1. initially adsorbate-free TiN(100) slab with O added at an areal density of 22.4 nm⁻², recoil ejection of O from the surface, outermost O atom with 2 O-Ti bonds to the surface, 9.905 eV recoil along the outward surface normal, 0.71 nm² cell, 0 K, single trajectory: r²SCAN molecular dynamics restoring force on O at 5.1 fs 6.16 eV/Å, restoring force on O at 11.27 fs 6.07 eV/Å, restoring force on O at 18.16 fs 2.68 eV/Å, restoring force on O at 28.89 fs 1.56 eV/Å, restoring force on O at 42.97 fs 0.80 eV/Å, restoring force on O at 59.72 fs 0.42 eV/Å
2. antipolar orthorhombic (Pbca) Hf0.5Zr0.5O2 with Ge on 3.12% of the cation sites and Ti on 3.12% of the cation sites, stress-free, one quasi-random Hf15Zr15GeTiO64 cell: DFT-PBEsol (remark: not checked against measurements) minimum pseudocubic lattice parameter 4.993 Å, length of the middle pseudocubic axis 5.045 Å, largest of the three pseudocubic cell lengths 5.210 Å
3. Al(CH₃)₃I* dissociation into Al(CH₃)₂I* and CH₃* on Mo(111): harmonic transition-state theory on rev-vdW-DF2 (remark: this method missed its lab check on barriers; only an estimate, as no saddle converged; further bonds break past the saddle) log10 of the forward rate coefficient in s⁻¹ at 200 °C 12.8, log10 of the forward rate coefficient in s⁻¹ at 300 °C 12.7, log10 of the forward rate coefficient in s⁻¹ at 400 °C 12.6, log10 k_b (s⁻¹ per site, unit coverages) at 300 °C -1.1
4. CH₃CHCH adsorbed on RuAl(110) exposing both Al and Ru atoms: optB88-vdW//rev-vdW-DF2 (remark: the same calculation in rev-vdW-DF2 missed its lab check; some starts fell apart, so it may be short-lived) formation energy ΔE_f with respect to gaseous CH₄ and H₂ 1.95 eV
5. zinc-blende AlP (space group F4̄3m), Li in an interstitial position (Liᵢ), μ_i = μ_i(pure element) for every species: r²SCAN with HSE06 band edges (remark: a lower state may be missing; not checked against measurements) defect formation enthalpy with the Fermi energy at midgap -0.65 eV, preferred defect charge q with the electron chemical potential at mid-gap 1 e
6. gas-phase transfer of the ethyl ligand from CpRu(CO)2Et to SiH(CH₃)₃, yielding CpRu(CO)2H and Si(CH₂CH₃)(CH₃)₃: transition-state theory with Eckart tunneling on ωB97M-V//ωB97X-D3(BJ) (remark: not checked against measurements; part of the path wasn't followed, so the barrier may be higher) common logarithm of the high-pressure limiting rate coefficient in cm³ molecule⁻¹ s⁻¹ at 100 °C -42.4, common logarithm of the high-pressure limiting rate coefficient in cm³ molecule⁻¹ s⁻¹ at 200 °C -36.8, common logarithm of the high-pressure limiting rate coefficient in cm³ molecule⁻¹ s⁻¹ at 300 °C -33.1, common logarithm of the high-pressure limiting rate coefficient in cm³ molecule⁻¹ s⁻¹ at 400 °C -30.4
7. adsorbed H atom on the Si-terminated NbSi₂(101̄2) surface precovered with 13.7 F atoms/nm², in-plane cell area 1.53 nm²: rev-vdW-DF2 (remark: the surface itself rearranges; may include a further rebuilding of the surface) minimum adsorbate–surface H–Si distance 1.57 Å, minimum adsorbate–surface H–Nb distance 1.94 Å
8. AlN (P63mc) with O on 6.25% of the N sites (3.0×10²¹ cm⁻³), periodic array of neutral dopants, at the undoped r2SCAN lattice, no spin-orbit coupling: HSE06 on r²SCAN geometries (remark: not checked against measurements) calculated E_g (undoped host) 5.584 eV
9. NH2 on Te's site in free-standing monolayer 2H-MoTe2: dielectric-dependent range-separated hybrid r²SCAN (remark: such values missed their lab check) (+/0) charge transition level above the VBM 1.04 eV, (+/0) charge transition level below the CBM 0.87 eV, position of the +1/0 defect transition level relative to E_vac -4.36 eV
10. bimolecular gas-phase exchange GeCl₄ + In(CH₃)₃ → GeCl₃CH₃ + In(CH₃)₂Cl: ωB97X-D3(BJ) entropy change of the reaction at 298 K and 1 bar 3.2 J/(mol K), change in zero-point energy on reaction 5.8 kJ/mol
11. *NH₃ → *NH₂ + *H on NH*-precovered Rh(211), 9.4 NH* nm⁻², in-plane cell area 1.07 nm²: RPBE//rev-vdW-DF2 transition-state energy relative to the adsorbed reactant 1.44 eV, transition-state energy relative to the separately adsorbed products 0.89 eV, transition-state level on the energy profile, with the gas-phase reactant as zero 1.24 eV
12. freestanding ZrO₂ membrane with (001) faces and 6 cation layers, derived from the polar oIII polymorph (Pca2_1), polar axis ∥ c, per 1×2 cell of 53 Å²: 2 OH⁻ on the positive face, 2 H⁺ on the negative face, 2 La-for-Zr substitutions, 1 O vacancy, with La in the surface cation layer at the negative end of the polarization: r²SCAN+rVV10 (remark: not checked against measurements) effective coordination number averaged over La sites 5.25, average length of the bonds formed by lanthanum 2.388 Å, average net Bader charge per La atom 2.18 e, min. La–La pair distance 5.10 Å, smallest separation between lanthanum and a vacant oxygen site 2.52 Å, change in bond vectors far from the dopant atoms (mean) 0.02 Å